Crystal; Symmetry; System; Method; Calculated band gap [eV]
InGa5Te4S2; Cm; -; r2SCAN+D4; 1.22
ZrAg4; Immm; (001) surface, 21.8 Å film; vdW-DF-cx; 0.00
NbW; Fd-3m; (111) surface, 14.8 Å film; DFT-HSE06; 0.00
orthorhombic Sc₃RhGaAl₂Ge₂; Amm2; -; HSE12; 0.00
trigonal CaPdSeO₆ (112̄0) surface; P312; film thickness 5.0 Å; MS-PBEl; 1.19
MoMnAs; -; (110)-cut slab, ≈8-Å-thick layer with the outermost Mn substituted by Fe, indices in the ordered crystal's lattice basis; HSE12s; 0.00
monoclinic ordered AgZnIn₀.₅Ga₀.₅; Pm; -; BEEF-vdW; 0.00
rhombohedral VTa₂NbC₄ (112̄0) surface; R3̄m; film thickness 7.7 Å; r2SCAN+SOC; 0.00
rhombohedral calcium hafnate (112̄0) surface; R3̄; film thickness 5.5 Å; HISS; 5.82
monoclinic SrTlO₂Br (010) surface; P2₁/m; film thickness 8.7 Å; DFT-r2SCAN; 2.49
trigonal ordered In₀.₂₅Al₀.₇₅P₀.₂₅As₀.₇₅ (112̄0) surface; P3m1; film thickness 4.0 Å; DFT-HSE06; 2.67
WGeAs; C2/m; -; rev-vdW-DF2; 0.00